DFT results

Task: estimate the HSE06@PBE result for layered α-lithium aluminate ((0001) biaxial strain, ε = -1.2%).
Answer: calculated band gap 8.7 eV

Q: What does PBE+D3(BJ) give for tetragonal BiOCl [P4/nmm] (at 8 GPa)?
A: The calculated band gap is 2.8 eV.
When BiOCl (P4/nmm) at ambient pressure is measured, the band gap is 3.46 eV (298 K, indirect, optical absorption).

Task: estimate the PET-OMat-S (machine-learned potential) result for Pb$_5$STe$_4$ [I4/mmm] ((001) biaxial strain, ε = +0.75%).
Answer: mean atomic volume 34 A^3/atom

Task: estimate the DFT (PBE) result for BiCd$_2$ [P$\bar{6}$m2].
Answer: density ρ 8.707 g/cm3, average nearest-neighbor distance ⟨d$_{NN}$⟩ 3.146 Å, cell parameter a 5.510 Å, cell length c 3.146 Å and shortest interatomic distance involving Bi 3.146 Å

Task: estimate the PET-OMAD-S (machine-learned potential) result for Al$_5$InP$_6$ [Cm].
Answer: arithmetic mean of the Voigt and Reuss shear moduli 38.94 GPa and Young's modulus (Voigt–Reuss–Hill average) 100.4 GPa

Task: estimate the DFT (PBE) result for AuFeTe2 [P-3m1].
Answer: average DOS within approximately ±0.4 eV of the Fermi level 0.828 states/eV per atom and maximum local spin moment 1.183 Bohr magnetons

Task: estimate the PBE+D3(BJ) result for PtNiTe2 [R3m] (-0.5% biaxial strain in the (0001) plane).
Answer: calculated band gap 0.0 eV

Q: What does DFT (PBE) give for GaInPSb [Pmm2] ((001) biaxial strain, ε = +1%)?
A: The mean atomic volume is 28 A^3/atom.

Q: What does r2SCAN meta-GGA give for MoN$_2$W [P3m1] (remark: doubtful: the average over energy may be far from the value at the Fermi level itself, and can even change the other way)?
A: The average DOS within approximately ±0.2 eV of the Fermi level is 0.641 states/eV per atom.

Q: What does PET-OMAD-S (machine-learned potential) give for SnGeSi4N8 [Pm]?
A: The mean atomic volume is 12 A^3/atom.

Task: estimate the PET-OMat-S (machine-learned potential) result for Si$_9$Sn [R3m] (remark: without LO-TO splitting).
Answer: maximum zone-center phonon frequency (no LO-TO splitting) 494 cm⁻¹

Task: estimate the DFT (PBE) result for CsCl-type MnZn ((001)-plane biaxial strain: +1.6%, cell clamped out of plane).
Answer: average nearest-neighbor distance ⟨d$_{NN}$⟩ 2.645 Å, shortest bond length from Zn to its first coordination sphere 2.645 Å and maximum first-shell bond length around zinc 2.645 Å

Task: estimate the DFT (PBEsol) result for Mn$_3$Ni$_3$Sn$_2$ [Amm2] ((001) biaxial strain, ε = -1.2%).
Answer: maximum first-shell bond length around nickel 2.932 Å and (001) out-of-plane strain 1.226 %

Q: What does DFT (PBEsol) give for Hf$_2$MoSi$_6$ [I4/mmm] (using the W$_2$MoSi$_6$ cell parameters)?
A: The average DOS within approximately ±0.2 eV of the Fermi level is 0.511 states/eV per atom.

Task: estimate the SevenNet-0 (machine-learned potential) result for CN$_2$Nb$_3$Ru [I4mm] (external pressure of 6 GPa).
Answer: mean atomic volume 12 A^3/atom

Task: estimate the PET-OMat-S+D3(BJ) (machine-learned potential) result for CdMnS$_3$Zn [Imm2] ((001) biaxial strain, ε = +1.5%).
Answer: mean atomic volume 22 A^3/atom